{"formula": "hydroxylated (101) face of α-cristobalite SiO₂ with 4.9 OH nm⁻² present as single silanols", "case": "band of the O-H stretch of OH bonded to Si (one mode per cell) at the reacting site before the step Y-O-H* + HfCl4 → Y-O-HfCl3* + HCl (earlier: YCp3 binds at O-H and loses Cp as CpH, then H2O replaces the grafted group's Cp with OH, releasing CpH (twice)), 1.6 nm² cell", "xc": "rev-vdW-DF2", "remark": "such values missed their lab check in r2SCAN+rVV10; one OH had gained or lost an atom beforehand, which the equation doesn't show", "harmonic wavenumber [cm-1]": 3649}